First-principles data

Compound  Symmetry  Functional  Remark  Formation energy [eV/atom]
ordered K0.4Li0.6Br  C2/m  r²SCAN  -  -1.9
ordered LaPtSi1.5Ge0.5  Amm2  rev-vdW-DF2  doubtful: it includes the strain energy of another functional's geometry  -1.0